| Compound | Method | Remark | Segregation energy referenced to the solute's lowest-energy site in bulk Ir (negative values favor segregation) [eV] |
|---|---|---|---|
| Th transport along the Σ5 (001) twist grain boundary in fcc Ir | r²SCAN | this method missed its lab check | -3.64 |